First-principles data

crystal & system & method & remark & shortest bond from adsorbate Al to surface Ti [Å] \\
\hline
AlMe2(OiPr) adsorbed on bare TiN(111), ending in Ti & coverage 1.08 per nm², intact & rev-vdW-DF2 & the program warned about an electronic state; may include a change of the slab's magnetic state; at best metastable, as a reacted form is lower in r2SCAN+rVV10 & 2.65 \\